DFT results

| Formula | Space group | System | Method | Remark | Result |
|---|---|---|---|---|---|
| amorphous Ga2O3 | - | O atom (bonded to 3 Ga at 1.83 to 1.90 Å), defect-free, quenched sample 7 | r²SCAN | such values missed their lab check; a learned potential made the glass | ¹⁷O quadrupolar coupling constant C_Q 4.39 MHz; EFG tensor asymmetry 0.06 |
| Hf(NMe2)4 adsorbed on bare WC(0001), ending in W | - | coverage 1.14 per nm², reacted: split into HfC8H23N4 (on W) and H (on W), 1 C-H bond opened | vdW-DF2 | the same calculation in r2SCAN+rVV10 missed its lab check; other products may be lower | reactive adsorption energy relative to the gas-phase molecule (negative = exothermic) -2.79 eV |
| wurtzite beryllium oxide | P6_3mc | Cu_i migration, path: the lowest for long-range travel within one plane, charge 0 | PBEsol | a rival form or path lies close; the supercell may bias an open shell's anisotropy; not checked against measurements | lowest eigenvalue of the saddle-point elastic dipole tensor relative to the orientation-averaged ground state (positive for lattice expansion) -0.6 eV; intermediate principal value of the saddle-point elastic dipole tensor relative to the orientation-averaged ground state (positive = expansive) -0.2 eV; largest principal value of the saddle-point elastic dipole tensor relative to the orientationally averaged ground-state dipole tensor (positive for lattice expansion) 5.9 eV |
| SiClI* → SiI* + Cl* on the Si-terminated Mo5Si3(110) surface | - | - | optB88-vdW//rev-vdW-DF2 | not checked against measurements | ΔE_rxn (species adsorbed separately) -0.34 eV |
| fluorinated (10-10)-oriented wurtzite ZnO, fluorine areal density 11.9×10¹⁴ cm⁻² | - | ligand transfer F* + B(NMe2)3 → NMe2* + BF(NMe2)2, which hands NMe2 to a top Zn atom (originally bonded to 4 F and 1 O), cell area 1.34 nm² | transition-state theory on HSE06-D3(BJ)//r2SCAN+rVV10 | r2SCAN+rVV10 missed its lab check on barriers; a structure isn't fully relaxed; its electronic state is in doubt; other bonds change too; the path was followed in a higher electronic state; the surface is metastable, as it has a lower form | base-10 logarithm of the forward rate constant in s⁻¹ at 150 °C, with the adsorbed state as the initial state 0.6; base-10 logarithm of the forward rate constant in s⁻¹ at 250 °C, with the adsorbed state as the initial state 2.8; base-10 logarithm of the forward rate constant in s⁻¹ at 350 °C, with the adsorbed state as the initial state 4.2 |
| first transition state in the aqueous cleavage of the Si-H bond of SiH3-H by F⁻ with NH4⁺ | - | 3 further explicit waters, etchant at 1 mol/L, its parts already together, associative path; at this point: Si-F forms | ωB97M-V/SMD//B3LYP-D4 | - | WBI of the Si–H bond to the leaving group 0.94; IAO partial charge of the central Si 0.64 e; net atomic charge of the leaving H from IAO population analysis -0.17 e; Wiberg bond index of the forming Si–F bond 0.18 |
| LiNbO3-type lithium tantalate | - | Br_O | r²SCAN | - | number of unpaired electrons per defect of charge +5 0.0; number of unpaired electrons per defect of charge +3 0.0; number of unpaired electrons per defect of charge +1 0.0; number of unpaired electrons per defect of charge 0 1 |
| ordered Ga0.25Al0.75P | P-43m | Fe_i, ordered compound, μ_i set to the pure elements | rev-vdW-DF2 with HSE06 band edges | a lower state may be missing; not checked against measurements | formation energy with the Fermi level at midgap 2.14 eV; favoured charge state with the Fermi energy at the middle of the band gap 1 e |
| MgO | Fm-3m | C on O's site, net spin 1 μB at charge +3 and 2 μB at charge +2, in a metastable form at charge +3 | HISS | it has rearranged away from the named sites; one charge is never the lowest (negative U); this method missed its lab check | ε(3+/2+) − E_v 1.76 eV; E_c − ε(3+/2+) 6.05 eV |
| a free-standing (100) film of 6 cation layers cut from cubic (fluorite, Fm-3m) CeO2 | - | at +2% biaxial strain, bare | r2SCAN+rVV10 | not checked against measurements | ⟨d_bond⟩ in cation layer 1 from the surface (both faces averaged) 2.251 Å; ⟨d_bond⟩ in cation layer 2 from the surface (both faces averaged) 2.355 Å; ⟨d_bond⟩ in cation layer 3 from the surface (both faces averaged) 2.366 Å |
| heavily doped ZnTe (F-43m) with 1.56% substitution of Zn by Na ([Na] = 2.8×10²⁰ cm⁻³) | - | periodic doping, neutral charge state, lattice vectors held at pristine r2SCAN+rVV10 values, SOC off | TASK on r2SCAN geometries | not checked against measurements | height of the L valley above the bottom of the conduction band in the pure host 0.262 eV; L-valley energy shift with respect to the CB edge due to doping 0.001 eV |
| clean ZrN(100) surface | - | ordered monolayer of the thiol C6H6S (R-SH → RS* + ½ H2, R = phenyl), molecules packed at 3.82 per nm², 2 to a cell | rev-vdW-DF2 | - | mean number of surface anchoring bonds 2 per molecule; average adsorbate–substrate bond length d(S–Zr) 2.76 Å |
| amorphous ternary oxide containing indium and gallium in a mole ratio of 1 to 2 | - | Ga atom (bonded to 5 O; 3.49 Å from the defect) at an O vacancy holding one H (charge +1; as H on metal; the missing O was bonded to 3 Ga; nearest metals Ga at 1.6 Å, Ga at 2.8 Å, Ga at 2.9 Å, In at 3.1 Å and Ga at 3.5 Å) | LAK on r2SCAN geometries | such values missed their lab check; a learned potential made the glass | ⁷¹Ga quadrupolar coupling constant C_Q 17.8 MHz |
| wurtzite-structure GaN containing 8.33 at.% lithium and 16.7 at.% titanium relative to total cations | - | zero stress, one Ga36Ti8Li4N48 special quasirandom structure (SQS) | LDA | not checked against measurements | low-frequency dielectric constant for E ⊥ c, clamped cell 11.40; low-frequency dielectric constant for E ∥ c, clamped cell 12.95 |
| CF2CCHC(CF2)O* dissociating to CFCCHC(CF2)O* + F* on Al/Cu-terminated θ-CuAl2(101) | - | - | harmonic transition-state theory on r2SCAN+rVV10//rev-vdW-DF2 | the same calculation in rev-vdW-DF2 missed its lab check on barriers; the surface itself rearranges | log10 of the reverse reaction rate per site in s⁻¹ at unit coverages and 300 °C -6.6 |
| amorphous mixed oxide of indium, gallium and zinc in the atomic proportions 2:3:1 | - | O atom (bonded to 1 In and 2 Ga; 2.64 Å from the defect) at interstitial H (charge -1; as H on metal; nearest metals Ga at 1.6 Å, In at 1.9 Å, Ga at 2.9 Å, In at 3.3 Å and Ga at 3.4 Å) | LAK on r2SCAN geometries | such values missed their lab check; a learned potential made the glass; usually not the lowest form at this charge; includes a lasting rearrangement of the glass; the sign means little, as η is near 1 | ¹⁷O quadrupolar coupling constant C_Q -6.25 MHz |
| amorphous mixed oxide of indium, gallium and zinc in the atomic proportions 1:3:6 | - | O atom (neighbours Zn at 1.93 Å (which has 4 O), Zn at 1.97 Å (4 O), Zn at 1.98 Å (3 O), Zn at 2.01 Å (3 O); 1.94 Å from the defect) at an O vacancy with one H 4.2 Å away (charge -1; as H on metal; the missing O was bonded to 1 Ga and 3 Zn; the metals nearest to the vacant site are Zn at 1.4 Å, Zn at 1.4 Å, Zn at 1.6 Å, Zn at 3.4 Å and Zn at 3.4 Å) | LAK on r2SCAN geometries | such values missed their lab check; a learned potential made the glass; metals trap two of the electrons, and in HSE06 such forms are almost never as stable as charge +1; the sign means little, as η is near 1 | ¹⁷O quadrupolar coupling constant C_Q -2.06 MHz; EFG tensor asymmetry 0.87 |
| *PF3 → *PF2 + *F over Rh(100) | - | - | harmonic transition-state theory on rev-vdW-DF2 | this method missed its lab check on barriers | log₁₀ of the forward rate constant k_f (s⁻¹) at 200 °C 3.4; log₁₀ of the forward rate constant k_f (s⁻¹) at 300 °C 5.0; log₁₀ of the forward rate constant k_f (s⁻¹) at 400 °C 6.2; log10 of the reverse reaction rate per site in s⁻¹ at unit coverages and 300 °C 4.9; log10 of the reactive uptake coefficient per gas-surface collision at T = 300 °C 0.0 |
| bare hexagonal La2O3(0001) | - | ordered monolayer of the carboxylic acid C9H18O2 (R-COOH → RCOO* + H*, R = octyl, H* on a surface anion), molecules packed at 4.99 per nm², 2 to a cell | r2SCAN+rVV10 on rev-vdW-DF2 geometries | this kind of calculation missed its lab check; such changes were mostly too negative; includes a rearrangement of the surface | coating-induced work function change Δφ from the vacuum level shift under flat-band conditions -0.45 eV |
| hydroxylated monoclinic HfO2(-111), with 2.3 terminal OH, 2.3 bridging OH and 2.3 H2O per nm² | - | one impact of a neutral 25 eV Ar atom, incident along the normal, aimed at a point 0.1 Å from the highest Hf atom, on a line that passes 1.78 Å from O 1.0 Å below the top and 0.10 Å from Hf 2.1 Å below the top, slab at 0 K, depths below the host's highest atom, negative above it | r2SCAN molecular dynamics | one trajectory, not a mean | projectile nearest-neighbour distance after 39.8 fs 2.21 Å; projectile nearest-neighbour distance after 48.8 fs 2.86 Å; projectile nearest-neighbour distance after 57.8 fs 3.12 Å; projectile nearest-neighbour distance after 66.8 fs 3.33 Å |
| Ge–Si bond cleavage in Ge(SiH3)3-SiH3 (a cluster model of SiGe) by HF together with H3O⁺ in aqueous solution | - | reactants plus 3 explicit H2O, preformed etchant complex conc. 1 M, direct non-adduct route | ωB97M-V/SMD//B3LYP-D4 | this method missed its lab check | Gibbs energy change ΔG for forming the prereaction complex from the separated reactants at 25 °C 33.6 kJ mol⁻¹; free energy of activation for Ge–F bond formation with Ge–Si bond cleavage and 3 hydrogen transfers at 25 °C, measured from the isolated reactants 198.6 kJ mol⁻¹; G_rel of the product complex (25 °C, reference: infinitely separated reactants) 30.2 kJ mol⁻¹ |
| reaction RuCp2* → Ru(Cp)* + (Cp)* on Al-terminated RuAl(100) precovered with 16.1 H per nm² | - | A = 1.61 nm² | harmonic transition-state theory on RPBE//rev-vdW-DF2 | any barrier to entering the layer is left out; the saddle is mainly another motion than the bond's breaking; may be too fast, as any rise to the separated fragments isn't counted | log10 of the reactive sticking probability at 300 °C, assuming no blocking by the layer -13.3 |
| bond-cleaving attack of HF, accompanied by HCl, on the Si–N bond of the Si3N4 cluster model Si(NH2)F2-N(SiH3)2 in water | - | associative mechanism, 3 additional explicit waters, preformed etchant complex at 1 mol/L | LC-ωPBE-D3(BJ)/SMD//B3LYP-D4 | this method missed its lab check | ΔG(INT4) vs. separated reactants (adduct, 25 °C) -74.0 kJ mol⁻¹; G_rel of the product complex (25 °C, reference: infinitely separated reactants) -82.7 kJ mol⁻¹ |
| niobium nitride (NbN) | P-6m2 | vacancy-assisted iron migration, replacing niobium, with a niobium-site vacancy as its partner | r²SCAN | - | Q_Bader(Fe), lowest-energy state 0.93 e; μ(Fe) in the lowest-energy state 3.02 Bohr magnetons; defect-induced volume change upon relaxation, lowest-energy state -7.6 Å3; closest Fe-N contact in the lowest-energy structure 2.22 Å; closest Fe-Nb contact in the lowest-energy structure 2.80 Å |
| half-monolayer (2×1) phase of O in triply coordinated sites on Mo(110) | - | surface O atom (bonded to 3 Mo, and to Hf of the adsorbate; 0.1 Å above the adsorbate-free surface's top heavy atom; one of 2 alike) beside intact adsorbed Hf(NEtMe)4, adsorption density 0.55 nm⁻² | r2SCAN+rVV10 | at best metastable, as a reacted form is lower | shortest O–Mo bond length 2.06 Å; d_max(O–Mo) 2.12 Å; length of the O-Hf bond to the adsorbed species 2.22 Å |
| Co diffusion along the Rh(111)/Ti-terminated TiN(111) coincidence interface | - | 16:13 supercell match, relative rotation 13.9°, with the strain (-0.4% and -0.4%) applied to TiN | PBEsol | the same calculation in r2SCAN missed its lab check; an idealized interface | [-101] diffusion activation energy, migration plus any defect formation 3.52 eV; [1-21] diffusion activation energy, migration plus any defect formation 3.52 eV; change in diffusion activation energy from bulk to boundary (direction of lowest activation energy) -0.27 eV; activation energy of the triple product sδD_gb minus that of bulk diffusion (easiest direction) -0.34 eV |
| NH2 adsorbed on Ru(0001) precovered with 2.9 CH2CHCH2 per nm² | - | 1.02 nm² cell | rev-vdW-DF2 | this method missed its lab check on clean surfaces | reaction energy of formation from gaseous NH3 and gaseous H2 -0.61 eV; adsorption energy difference from the bare surface (positive if weaker) 0.14 eV |
| (101) surface of α-cristobalite SiO2 with 4.9 Q³ silanols/nm² | - | band of the Hf-Cl stretch of Cl bonded to Hf (one mode per cell) at the reacting site after the step La-O-H* + HfCl4 → La-O-HfCl3* + HCl (earlier: LaCp3 binds at O-H and loses Cp as CpH, then H2O replaces the grafted group's Cp with OH, releasing CpH (twice)), simulation cell of 1.6 nm² | rev-vdW-DF2 | not checked against measurements; the product may have lower forms; less sure, as it couples to atoms that were held | IR band intensity per simulation cell (electric field along the surface normal) 1.4 km/mol |
| Al7BN8 | Cm | interstitial Pd, an ordered alloy | r²SCAN | - | nearest-neighbour Pd–N distance, charge state +4 2.05 Å; nearest-neighbour Pd–B distance, charge state +2 1.96 Å; nearest-neighbour Pd–B distance, charge state +1 1.92 Å; nearest-neighbour Pd–B distance, charge state 0 1.88 Å |
| Sc/Mo-codoped HfO2 in the antipolar Pbca phase, 12.5 cation% Sc and 6.25 cation% Mo | - | zero stress, one Hf26Sc4Mo2O64 special quasirandom structure (SQS) | r2SCAN+rVV10 | - | effective number of nearest neighbors of O 3.3; mean interatomic distance from O to its bonded neighbors 2.111 Å |
| bare tetragonal SrTiO3(001), TiO2-ended | - | etch step CCl4(g) → CCl3 (on 2 Ti) + Cl (on 1 Ti), where the CCl3 is held only through its Cl, with no bond from its C to the surface (CCl4 breaking its C-Cl bond), 1.21 nm² cell | transition-state theory on r2SCAN+rVV10 | not checked against measurements; a spin crossing wasn't calculated; the saddle may be that of another motion | log10 of the reaction rate per free site (s⁻¹) from the gas at 1 Torr and 25 °C -3.9; log10 of the reaction rate per free site (s⁻¹) from the gas at 1 Torr and 250 °C -1.0; log10 of the reaction rate per free site (s⁻¹) from the gas at 1 Torr and 600 °C 0.8; base-10 logarithm of the forward rate constant in s⁻¹ at 25 °C, with the adsorbed state as the initial state -3.7; base-10 logarithm of the forward rate constant in s⁻¹ at 250 °C, with the adsorbed state as the initial state 3.9; base-10 logarithm of the forward rate constant in s⁻¹ at 600 °C, with the adsorbed state as the initial state 7.9 |
| amorphous mixed oxide of indium, gallium and zinc in the atomic proportions 1:2:1 | - | In atom (bonded to 5 O; 3.12 Å from the defect) at an O vacancy (charge +2; the missing O was bonded to 2 In, 1 Ga and 1 Zn; nearest metals Ga at 2.1 Å, In at 2.3 Å, Zn at 2.6 Å, In at 3.1 Å and Zn at 3.3 Å) | HSE06 on r2SCAN geometries | such values missed their lab check, which had only other elements; a learned potential made the glass | ¹¹⁵In NMR quadrupolar coupling parameter C_Q -377 MHz |